Q: What does r2SCAN on HSE06 geometries give for the Mg–vacancy pair (MgC–VC) in cubic diamond (C) (defect charge -2, electronic spin 1, close to trigonal D_3d symmetry) (remark: such values missed their lab check; not corrected for spin contamination)?
A: The zero-field splitting D (spin-spin part only) is 872 MHz and the size of the zero-field splitting E (spin-spin part only) is 0.00 MHz.